DFT results

Calculations on a N substitutional on O (N_O) in orthorhombic As₂Ga₄O₉ (Pmc2₁) with r2SCAN, against HSE06's band edges yield an E_C − E_D of 2.70 eV, an acceptor charge transition level referenced to the VBM of 1.76 eV and an energy depth of the deepest N-related level of 1.76 eV. With the study of adsorption in BEEF-vdW (on RPBE's structures), we obtain for the (0001) facet of trigonal Co₂NiS₆Tl (P-31m) (slab: large) a Bayesian error estimate σ for the adsorption energy of hydrogen (BEEF-vdW) of 0.09 eV, a BEEF-vdW uncertainty in the adsorption energy of CO of 0.11 eV and a Bayesian error estimate (BEEF-vdW) for the difference in hydrogen and CO adsorption energies of 0.13 eV. Calculations on monoclinic GeNa₃P₃Sn₂ (Cm) with r2SCAN+rVV10 yield a D_calc of 3.59 g/cc, an energy relative to competing phases of 34 meV/atom and an atomisation energy per atom of 3.13 eV/atom. With r²SCAN, we obtain for tetragonal Ag₂TiV₄W (P4/nmm) (remark: the magnetic order is undecided) a magnetic moment per atom of 0.00 μB/atom. With TASK, we obtain for AlO₃Sc perovskite a theoretical energy difference ΔE_g between the smallest direct and fundamental band gaps in TASK of 0.17 eV. Calculations on cubic BiGe₃Th₄ (Pm-3m) with r2SCAN+rVV10 yield a G-modulus of 50 GPa and a Young's modulus (Y) of 126 GPa. With r2SCAN+rVV10, we obtain for orthorhombic Ge (P222) an E_form of 0.16 eV/atom. With r²SCAN, we obtain for rhombohedral Al₃N₇Ti₈ (R-3m) a D_calc of 4.75 g/cc, an energy relative to competing phases of 35 meV/atom, an atomisation energy per atom of 6.15 eV/atom and a DOS at E_F of 0.18 per eV per atom. With GGA-PBEsol, we obtain for monoclinic IrPt₇Ru₈Sc₁₅Si (Cm) an average volume per atom of 16.1 Å³/atom. With r²SCAN, we obtain for tetragonal HgLa₂N₁₀Y₈ (I4/mmm) an E_form of -1.75 eV/atom. Calculations on triclinic O₁₆Sb₅Ta₃ (P1) with r²SCAN yield a theoretical band gap of 3.25 eV. Calculations on monoclinic H₅N₈O₂Re₃W₂ (Cm) with r2SCAN+rVV10 yield a Young's modulus (Y) of 152 GPa. With r²SCAN, we obtain for OsB2 (P63/mmc) a magnetic moment per atom of 0.00 μB/atom. Calculations on hexagonal CuN₃W₂ (P6₃/mmc) with r²SCAN yield a magnetic moment per atom of 0.00 μB/atom. Calculations on tetragonal Al₄CuFe₃ (P4/mmm) with r²SCAN yield a G-modulus of 78 GPa and a Young's modulus (Y) of 196 GPa. Calculations on MnNi3Al4 (Cmmm) with r²SCAN yield a D_calc of 5.73 g/cc, an energy relative to competing phases of 41 meV/atom, an atomisation energy per atom of 4.49 eV/atom and a DOS at E_F of 0.44 per eV per atom. With r²SCAN, we obtain for La2Rh2Au (Cmmm) a G-modulus of 17 GPa and a Young's modulus (Y) of 47 GPa. With r²SCAN, we obtain for the (101) facet of monoclinic CeN₄Zr₂ (C2/m) a surface energy of 1.40 J m⁻². With HSE06, as a correction to r2SCAN, we obtain for the (0001) facet of hexagonal O₂RbSc (P6₃/mmc) an IP (HSE06, most stable facet) of 1.81 eV and a depth of the HSE06 conduction band minimum below the vacuum level of -3.28 eV. Calculations on rhombohedral Ba₃In₂O₆ (R-3c) with r²SCAN yield a G-modulus of 44 GPa and a Young's modulus (Y) of 115 GPa. Calculations on monoclinic MnO₄Zr (P2/c) with r²SCAN yield an E_form of -2.83 eV/atom. Calculations on Hf5Nb13Sn8C12 (P2/m) with r²SCAN yield a D_calc of 9.27 g/cc, an energy relative to competing phases of 35 meV/atom, an atomisation energy per atom of 6.73 eV/atom and a DOS at E_F of 0.48 per eV per atom. Calculations on orthorhombic HfO₆Ti₂ (Fddd) with HSE yield a theoretical band gap of 4.02 eV. With HSE, we obtain for monoclinic Ca₅Ge₉InO₂₄ (Cm) an average volume per atom of 11.7 Å³/atom. Calculations on hexagonal InMg₂Pt (P6₃/mmc) with r²SCAN yield a bulk modulus B of 89 GPa. Calculations on the (110) facet of tetragonal Cd₂Li₃NbS₈Zn₂ (P-4) with r²SCAN yield a surface energy of 0.41 J m⁻². Calculations on orthorhombic O₃₂TeTi₁₅ (Fmm2) with r²SCAN yield an average volume per atom of 10.6 Å³/atom. Calculations on the (011) facet of orthorhombic ordered Cs₀.₅Rb₀.₅CO₂ (Pnma) with r2SCAN+rVV10 yield a surface energy of 0.35 J m⁻². Calculations on orthorhombic Pt₂SiTl (Pmmn) with GGA-PBEsol yield a theoretical band gap of 0.00 eV. With r2SCAN+U, we obtain for orthorhombic IrMo₂O₈Sc (Immm) an E_form of -2.15 eV/atom. Calculations on monoclinic La₂S₁₀ScZr₄ (C2/m) with r²SCAN yield a G-modulus of 44 GPa and a Young's modulus (Y) of 112 GPa. With r2SCAN+U, we obtain for orthorhombic FeO₃Th (Pnma) an average volume per atom of 12.7 Å³/atom.